DFT results

CoRu in Pmma; DFT-r2SCAN; bulk modulus: 249 GPa
orthorhombic ordered Hf₁.₅Zr₂.₅N in #72; DFT-r2SCAN; bulk modulus: 129 GPa
Tl2SrSe2 in R-3m; DFT-r2SCAN; bulk modulus: 22 GPa
UB6O12 in R-3; DFT-r2SCAN; bulk modulus: 12 GPa
trigonal MgBe₂(PO₄)₂ in #165; DFT-r2SCAN; bulk modulus: 123 GPa
monoclinic Zr₂CuZn₂Al in #12; DFT-PBEsol; bulk modulus: 124 GPa
monoclinic GeSeS in #14; r²SCAN+D4; bulk modulus: 14 GPa
orthorhombic Ca₂PN₃ in #64; DFT-r2SCAN; bulk modulus: 130 GPa
monoclinic Cu₂NiO₄ in #15; r²SCAN+U+rVV10; bulk modulus: 155 GPa
orthorhombic Cs₂MgCd₂Te₄ in #72; r²SCAN+rVV10; bulk modulus: 20 GPa
trigonal Au₅Bi₂Sb₄ in #164; DFT (LDA); bulk modulus: 88 GPa
tetragonal Na₄UO₅ in #87; DFT-r2SCAN; bulk modulus: 58 GPa
tetragonal molybdenum monocarbide in #105; DFT-r2SCAN; bulk modulus: 367 GPa
orthorhombic BaYGaTaN₃ in #63; DFT-r2SCAN; bulk modulus: 95 GPa
monoclinic DyRuGeSi in #11; DFT-r2SCAN; bulk modulus: 130 GPa
hexagonal Ti₅W₄Al₂B₄C₅ in #194; DFT-r2SCAN; bulk modulus: 249 GPa